cubic Al<sub>3</sub>GaP<sub>4</sub> [P-43m], palladium atom occupying an aluminum lattice site, ordered phase of the alloy by DD-RSH-CAM => minimum stable charge state -2 e
hafnium zirconate [Pc], scandium atom occupying a hafnium lattice site adjacent to a strontium atom occupying a hafnium lattice site, polar orthorhombic phase, Hf and Zr in alternate (001) planes, charge 0, spin 1/2, about C1 symmetry, nucleus: O with 1 O at 2.08 Å, 1 Hf at 2.10 Å, 1 Zr at 2.12 Å and 1 Sr at 2.32 Å, with the most spin by DD-PBE0 on HSE06 geometries (remark: a lower, rearranged state exists) => isotropic ¹⁷O hyperfine constant A<sub>iso</sub> -52.8 MHz, uniaxial hyperfine constant b of the oxygen-17 nucleus (A∥ = a + 2b) -96.0 MHz, e²qQ/h for ¹⁷O -9.80 MHz, site spin magnetisation (Voronoi-cell integration) 0.595 electrons
gaseous WO2Cl2, name: dichlorodioxotungsten by binary-encounter-Bethe (BEB) theory on G0W0 levels//ωB97X-D3(BJ) (remark: not checked against measurements) => total ionization cross section at an incident electron energy of 15 eV 0.937 Å², total ionization cross section at an incident electron energy of 20 eV 4.04 Å², total ionization cross section at an incident electron energy of 30 eV 8.32 Å², total ionization cross section at an incident electron energy of 50 eV 12.1 Å², total ionization cross section at an incident electron energy of 70 eV 13.2 Å², total ionization cross section at an incident electron energy of 100 eV 13.1 Å²
amorphous indium gallium zinc oxide with an atomic ratio of In:Ga:Zn = 2:1:3, O atom (bonded to 2 In and 2 Zn; 2.60 Å from the defect) at interstitial H (charge +1; as a hydroxyl; nearest metals Zn at 2.4 Å, Zn at 2.4 Å, In at 2.5 Å, In at 2.6 Å and In at 2.7 Å) by HSE06 on r²SCAN geometries (remark: such values missed their lab check; a learned potential made the glass) => nuclear quadrupole coupling constant C_Q of ¹⁷O -2.18 MHz